Mn₃Al₅ (space group P4/mmm, tetragonal)
functional: DFT (r2SCAN)
largest atomic magnetic moment: 3.05 μB
magnetisation μ0M: 0.00 T
magnitude of the spin polarisation P at the Fermi energy: 0.00 %
magnetic energy difference ΔE = E_other − EFM (lowest-energy other order): -19.4 meV per magnetic atom

ordered MoTe₁.₅Se₀.₅ (space group P3m1, trigonal)
functional: hybrid DFT (HSE06)
calculated minimum direct band gap: 1.13 eV